Calculated properties

At the DFT (r2SCAN) level, Ti3NiAl2O [Fd-3m, no. 227] shows a formation energy from the elements of -1.25 eV per atom.

At the DFT (r2SCAN) level, Heusler Co2FeGe [Fm-3m] shows a modulus of elasticity in shear of 103 GPa and an E-modulus of 265 GPa.